First-principles data

Within r2SCAN+rVV10, the reaction InMe3 → InMe2* + Me* (InMe3 = trimethylindium) on amorphous Al2O3 with 7.2 OH per nm² (1.11 nm² cell) (remark: one patch of a glass that a learned potential made; the slab has a lower form) is found to have a Bader charge on the reacting Al atom in the transition state of 2.60 e, a Bader charge on the reacting O atom in the transition state of -1.72 e, a Bader charge on the reacting In atom in the transition state of 1.36 e and a Bader charge on the reacting C atom in the transition state of -0.48 e. The reaction N-AlMe2* + NH3 → N-AlMe(NH2)* + CH4 (co-reactant's ligand exchange; following N-H* + AlMe3 → N-AlMe2* + CH4; the grafted Al is bonded to one N and one NH2 of the surface) on NH2- and H-covered AlN(10-10), each outermost Al bearing one NH2 and each outermost N one H (0.93 nm² cell) was studied in r2SCAN+rVV10, where its Bader charge on the reacting Al atom in the transition state equals 2.48 e, its Bader charge on the reacting C atom in the transition state equals -0.50 e, its Bader charge on the reacting N atom in the transition state equals -1.43 e and its Bader charge on the reacting H atom in the transition state equals 0.40 e. Within r2SCAN+rVV10, the etch step *AlBr + *Br → AlBr2(g) (the Al is an adatom, and takes Br from the terrace) on NiAl(110) with 1.1 Br per nm² on its terrace (0.92 nm² cell) is found to have a Bader charge on the reacting Al atom in the transition state of 1.78 e and a Bader charge on the reacting Br atom in the transition state of -0.69 e. The ligand transfer F* + SiCl4 → Cl* + SiFCl3, which hands Cl to a top Al atom (originally bonded to 4 F and 2 O) on amorphous-state AlOF (1.39 nm² cell) was studied in r2SCAN+rVV10 (remark: one site of one small amorphous model; the starting site has a lower form), where its Bader charge on the reacting Al atom in the transition state equals 2.61 e, its Bader charge on the reacting F atom in the transition state equals -0.93 e, its Bader charge on the reacting Si atom in the transition state equals 3.04 e and its Bader charge on the reacting Cl atom in the transition state equals -0.74 e.